We ran DFT (r2SCAN) on the neutral Zr vacancy (VZr) in Zr8Rh4B19 (space group P-3m1) (Zr-rich growth conditions) and found that its defect formation energy is 4.9 eV.
We ran r2SCAN, against HSE06's band edges on Be on Al's site in Al4SiCN4 (space group R3m) and found that its acceptor CTL w.r.t. VBM is 1.26 eV and its deepest defect level measured from the nearest band edge is 1.26 eV.